{"formula": "amorphous Ga0.12Ge0.22Sb0.12Se0.54", "xc": "r²SCAN with HSE06's shift", "remark": "a learned potential made the glass", "optical constant n at 1550 nm": 3.165}
{"formula": "amorphous Sn0.38Zn0.25Hf0.19In0.18O1.66", "xc": "r²SCAN with HSE06's shift", "remark": "a learned potential made the glass", "calculated Tauc gap [eV]": 2.83, "optical constant n at 633 nm": 2.056}